Within HSE06+D3(BJ), rhombohedral Pt$_{3}$PdSe$_{8}$ (R-3m) (at the lattice parameters of Pt$_{3}$PdS$_{8}$) is found to have a computed E$_{gap}$ of 0.0 eV.
Within HSE12s, HfNi2Al5 (I4/mmm) (-4.5% biaxial strain in the (001) plane, other dimensions held) is found to have a computed E$_{gap}$ of 0.0 eV.